DFT results

Crystal; Space group; System; Theory; Remark; Result
Cu3Mo4; Fmmm, No. 69; fixed Mo4Ag3 cell; vdW-DF2; -; N(E) within ~0.2 eV of EF 0.814 states/eV per atom
V2Sc; P6/mmm, No. 191; (0001) in-plane biaxial strain of +3%; r2SCAN; -; "N(E) within ~0.2 eV of EF 0.798 states/eV per atom; Fermi velocity averaged over the Fermi surface 3.198 10⁵ m/s; E_strained − E_unstrained 22.37 meV/atom; average in-plane normal stress (+ tensile, − compressive) 7.115 GPa"
Pt3Hf2Ca; P4/mmm, No. 123; -; vdW-DF2; -; N(E) within ~0.2 eV of EF 0.629 states/eV per atom
Sn2Co2Ca; I4/mmm, No. 139; -; LDA; -; N(E) within ~0.2 eV of EF 0.659 states/eV per atom
Cu2PtY3Mg3; P-62m, No. 189; 2 GPa; HSE06; -; N(E) within ~0.2 eV of EF 0.750 states/eV per atom
YPb3; Pm-3m; -; LAK; doubtful; "N(E) within ~0.2 eV of EF 0.558 states/eV per atom; Fermi velocity averaged over the Fermi surface 5.973 10⁵ m/s"
Y2Pt4InGa; P-3m1; -; HSE06; -; N(E) within ~0.2 eV of EF 0.423 states/eV per atom
Sn3ZnPt4Ce2; P-4m2, No. 115; -; SOGGA11; -; "N(E) within ~0.2 eV of EF 2.017 states/eV per atom; spin polarization near the Fermi level 61.82 %; maximum spin magnetic moment on a single atom 0.655 μB"
AgPt8; I4/mmm, No. 139; -; LDA; -; N(E) within ~0.2 eV of EF 1.166 states/eV per atom
A15 IrV3; Pm-3n, No. 223; sheared by +1.5% between the [110] and [001] axes; r2SCAN; doubtful; N(E) within ~0.2 eV of EF 0.599 states/eV per atom
CuRh; P3m1, No. 156; 2 GPa; r2SCAN+rVV10; -; "N(E) within ~0.2 eV of EF 1.005 states/eV per atom; Fermi velocity averaged over the Fermi surface 3.522 10⁵ m/s"
CoRu3NbHf3; Amm2, No. 38; fixed Ti3NbRu3Co cell; PBEsol; -; N(E) within ~0.2 eV of EF 0.695 states/eV per atom